Simulation summary

When the reaction Rh(CH2CHCCH2)(Cp)* → Rh(Cp)* + CH2CHCCH2* on Rh(111) is calculated with harmonic transition-state theory on r2SCAN+rVV10//rev-vdW-DF2 (remark: the same calculation in rev-vdW-DF2 missed its lab check on barriers; the slab's lower magnetic state isn't used), the log10 of the forward rate constant in s⁻¹ at 200 °C is 11.9, the log10 of the forward rate constant in s⁻¹ at 300 °C is 12.1, the log10 of the forward rate constant in s⁻¹ at 400 °C is 12.2 and the log10 of the reverse rate constant in s⁻¹ at 300 °C, per site at unit coverages is 11.3.
When the loss of one F atom from adsorbed SiHF₂ to the Ru(0001) surface, leaving SiHF* and F* is calculated with harmonic transition-state theory on RPBE//rev-vdW-DF2 (remark: further bonds break past the saddle), the log10 of the forward rate constant in s⁻¹ at 200 °C is -0.5, the log10 of the forward rate constant in s⁻¹ at 300 °C is 1.8 and the log10 of the forward rate constant in s⁻¹ at 400 °C is 3.5.